| Compound | Space group | Method | Result |
|---|---|---|---|
| orthorhombic TaRuRb2O6 | No. 44 | r²SCAN+rVV10 | mass density 6.21 g/cm^3; decomposition energy ΔE_d (compound minus competing phases) 45 meV per atom; atomization energy per atom 5.49 eV atom⁻¹ |
| tetragonal AlHg2AgSe4 | No. 121 | r²SCAN+rVV10 | G 14 GPa; Young's modulus (Y) 39 GPa |
| triclinic Cu3S2 | No. 2 | DFT (r2SCAN) | volume per atom 15.1 Å³/atom |
| tetragonal HgRbF4 | No. 141 | DFT (r2SCAN) | mass density 5.51 g/cm^3; decomposition energy ΔE_d (compound minus competing phases) 34 meV per atom; atomization energy per atom 2.68 eV atom⁻¹ |